crystal  symmetry  method  result
Ti₃CrIr₂  #123  r2SCAN meta-GGA  states at the Fermi level per eV per atom of its element (Ti 3d) 0.50; states at the Fermi level per eV per atom of its element (Cr 3d) 0.62; states at the Fermi level per eV per atom of its element (Ir 5d) 0.45
LaIrP₂  #166  r2SCAN meta-GGA  states at the Fermi level per eV per atom of its element (La 5d) 0.013; states at the Fermi level per eV per atom of its element (La 4f) 0.001; states at the Fermi level per eV per atom of its element (Ir 5d) 0.001; states at the Fermi level per eV per atom of its element (P 3p) 0.004
Ba2Ge2Si  C2/m  r2SCAN meta-GGA  states at the Fermi level per eV per atom of its element (Ba 5d) 0.29; states at the Fermi level per eV per atom of its element (Ge 4s) 0.025; states at the Fermi level per eV per atom of its element (Ge 4p) 0.33; states at the Fermi level per eV per atom of its element (Si 3p) 0.21
BaZnGe  #194  r2SCAN meta-GGA  states at the Fermi level per eV per atom of its element (Ba 5d) 0.26; states at the Fermi level per eV per atom of its element (Zn 3d) 0.005; states at the Fermi level per eV per atom of its element (Ge 4s) 0.001; states at the Fermi level per eV per atom of its element (Ge 4p) 0.17
Ti₄PN₂S  #187  r2SCAN meta-GGA  states at the Fermi level per eV per atom of its element (Ti 3d) 0.70; states at the Fermi level per eV per atom of its element (P 3p) 0.12; states at the Fermi level per eV per atom of its element (N 2p) 0.054; states at the Fermi level per eV per atom of its element (S 3p) 0.081
V₅Ga₃  #140  r2SCAN meta-GGA  states at the Fermi level per eV per atom of its element (V 3d) 0.31; states at the Fermi level per eV per atom of its element (Ga 4s) 0.004; states at the Fermi level per eV per atom of its element (Ga 4p) 0.057
HfTi₄N₆  #63  r2SCAN meta-GGA  states at the Fermi level per eV per atom of its element (Hf 5d) 0.13; states at the Fermi level per eV per atom of its element (Ti 3d) 0.71; states at the Fermi level per eV per atom of its element (N 2p) 0.10
GdOs₂Si₂  #139  r2SCAN meta-GGA  states at the Fermi level per eV per atom of its element (Gd 5d) 0.58; states at the Fermi level per eV per atom of its element (Gd 4f) 0.035; states at the Fermi level per eV per atom of its element (Os 5d) 0.72; states at the Fermi level per eV per atom of its element (Si 3p) 0.16